{"formula": "ordered Sr0.5Ca0.5P", "sg": "P-62m", "case": "n-type carriers", "xc": "r2SCAN + spin-orbit coupling", "remark": "The undoped crystal's own electrons and holes change the coefficient by 10 μV/K or more up to 10¹⁹ per cm³ at 900 K, and the second set's often at heavier doping and lower temperature too. Those values hang on the gap, and on giving electrons and holes the same relaxation time. r2SCAN usually makes a gap too narrow. HSE06 gives these bands a gap of 1.11 eV", "highest power factor over relaxation time (300 K) [×10¹⁰ W/(m K² s)]": 34, "highest power factor over relaxation time (600 K) [×10¹⁰ W/(m K² s)]": 69, "highest power factor over relaxation time (900 K) [×10¹⁰ W/(m K² s)]": 98}
{"formula": "Li2TeO4", "sg": "P4122", "case": "electrons", "xc": "HSE06 + spin-orbit coupling", "Seebeck coefficient at 600 K (doping 1e+18 per cm³) [μV/K]": -521, "Seebeck coefficient at 600 K (doping 1e+19 per cm³) [μV/K]": -324, "Seebeck coefficient at 600 K (doping 1e+20 per cm³) [μV/K]": -145, "Seebeck coefficient at 600 K (doping 1e+21 per cm³) [μV/K]": -38}
{"formula": "WSe2", "sg": "P63mc", "xc": "HSE06 + spin-orbit coupling", "undoped Seebeck coefficient with scattering by density of states (900 K) [μV/K]": 341}
{"formula": "Sc2MnSe4", "sg": "Fd-3m", "xc": "r2SCAN and PBEsol+U", "strongest infrared line [cm-1]": 188, "strongest infrared line's intensity [km/mol]": 1681, "total infrared intensity [km/mol]": 3133, "highest polar longitudinal frequency [cm-1]": 298}
{"formula": "olivine ZnTm2S4", "case": "at 300 K", "xc": "r2SCAN meta-GGA", "frequency below which heat is carried in 100 nm grains (50%) [cm-1]": 44, "frequency below which heat is carried in 100 nm grains (90%) [cm-1]": 101}
{"formula": "CsCuS4", "sg": "P212121", "case": "holes", "xc": "r2SCAN + spin-orbit coupling", "remark": "The holes are so heavy that they may hop rather than move in bands, which the calculation assumes", "Seebeck coefficient at 600 K (doping 1e+18 per cm³) [μV/K]": 806, "Seebeck coefficient at 600 K (doping 1e+19 per cm³) [μV/K]": 608, "Seebeck coefficient at 600 K (doping 1e+20 per cm³) [μV/K]": 409, "Seebeck coefficient at 600 K (doping 1e+21 per cm³) [μV/K]": 211}
{"formula": "AgC5O3NH4S", "sg": "C2", "case": "holes", "xc": "r2SCAN + spin-orbit coupling", "remark": "The holes are so heavy that they may hop rather than move in bands, which the calculation assumes", "highest power factor over relaxation time (300 K) [×10¹⁰ W/(m K² s)]": 6.7, "highest power factor over relaxation time (600 K) [×10¹⁰ W/(m K² s)]": 7.1, "highest power factor over relaxation time (900 K) [×10¹⁰ W/(m K² s)]": 6.4}
{"formula": "LaSiO3F", "sg": "P-62c", "xc": "r2SCAN meta-GGA", "largest Pockels coefficient [pm/V]": 1.89, "largest n3r [pm/V]": 10.4, "largest n3r over the permittivity along the field [pm/V]": 0.86}